Within r2SCAN on r2SCAN+rVV10 geometries, a surface Rh atom (bonded to 9 Rh, and to Cl of the adsorbate; 0.1 Å above the adsorbate-free surface's top heavy atom; one of 7 alike) beside the adsorbed product of the step MoCl5 → MoCl4* + Cl* on bare Rh(111) surface (areal coverage of 1.01 per square nanometer) (remark: the product may have lower forms) is found to have a ground-state Bader charge of Rh of 0.05 e, a Bader charge on Rh in the core-hole state, including the charge of the hole of -0.07 e and a spread of the Rh 3d5/2 initial-state shifts across like atoms (highest minus lowest) of 0.20 eV.